[r2SCAN meta-GGA] Hf2ZrC3 in Immm, orthorhombic: bulk modulus K = 241 GPa
[r2SCAN meta-GGA] Pt2SbTe3 in R-3, rhombohedral: bulk modulus K = 103 GPa